First-principles data

| compound | system | functional | remark | result |
|---|---|---|---|---|
| O_i in amorphous InGaZnO4 generated with a cooling rate of 270 K/ps | at a site where it rests at charge 0 as a peroxide ion, with O bonded to Ga at 1.90 Å, Ga at 2.04 Å, and O bonded to In at 2.31 Å, Zn at 2.31 Å, In at 2.63 Å | HISS | a learned potential made the glass; not checked against measurements, and a related check on crystals missed; a single hole may be bound too weakly; one site in one model | effective correlation energy U -1.56 eV |
| a-SiO2 with an OH site density of 4.1 sites/nm² | pentakis(dimethylamido)tantalum adsorbed on a full inhibitor layer of acetic acid (bound by AcOH + OH* → C2H3O2* + H2O; 3.4 per nm²), A = 1.45 nm² per cell | rev-vdW-DF2//r2SCAN+rVV10 | not checked against measurements; one patch of a glass that a learned potential made; the slab has a lower form | energy of molecular adsorption, with negative values meaning bound -0.59 eV |